First-principles data

Q: What does SevenNet-0 (machine-learned potential) give for trigonal RhCo (P$\bar{3}$m1) (+1% [11$\bar{2}$0] uniaxial strain)?
A: The strain energy per atom is 0.673 meV atom⁻¹ and the σ$_{uniaxial}$ (tensile > 0) is 1.669 GPa.

Q: What does r2SCAN meta-GGA give for rhombohedral Ti$_{2}$Ru$_{4}$PtAl$_{3}$ (R3m) (+3% [0001] uniaxial strain)?
A: The average lateral strain is -0.802 %.